Formula  Space group  Case  Theory  Result
Ti<sub>2</sub>Se<sub>3</sub>  R-3c  +1% biaxial strain in the (0001) plane, other dimensions held  MACE-MPA-0 (machine-learned potential)  minimum optical phonon frequency ω<sub>min</sub> at the Γ point (imaginary modes negative) 57.64 cm^-1
Ga<sub>2</sub>PSb  Cm  -  r2SCAN+D3(BJ)  average volume per atom 23.9 A^3/atom
KCuS  P-6m2  -  SG4  average volume per atom 21.1 A^3/atom
Al<sub>2</sub>SiTe  I-42d  -  DFT-PBEsol  elastic stiffness c13 42.85 GPa; elastic stiffness c33 86.52 GPa; elastic stiffness c44 36.65 GPa; ν<sub>H</sub> 0.281; longitudinal sound speed in the polycrystalline material 5.359 km s⁻¹; v<sub>t</sub> (polycrystal) 2.959 km s⁻¹
In<sub>5</sub>Al<sub>2</sub>As<sub>5</sub>Sb<sub>2</sub>  R3m  -  DFT-PBEsol  minimum optical phonon frequency ω<sub>min</sub> at the Γ point (imaginary modes negative) 23.21 cm^-1; average lattice thermal conductivity at 300 K 8.293 W/m·K; κ<sub>lat</sub> ⊥ c at 300 K 9.663 W/m·K; lattice thermal conductivity in the c direction at 300 K 5.554 W/m·K; Tr(κ<sub>L</sub>)/3 at 300 K with zero isotopic mass variance 8.316 W/m·K
WMoRuNi  Pmmm  -  HISS  calculated band gap E<sub>g</sub> 0.00 eV
InBiO<sub>4</sub>  Cmmm  -  DFT-HSE06  electron band mass 0.16 m0
LaYTa<sub>2</sub>O<sub>8</sub>  P2  +2.4% biaxial strain in the (001) plane, other dimensions held  DFT-r2SCAN  mean NN distance 2.004 angstrom; shortest center-to-vertex distance in the Ta coordination polyhedron 1.879 angstrom; distance from Ta to its farthest first-shell neighbor 2.225 angstrom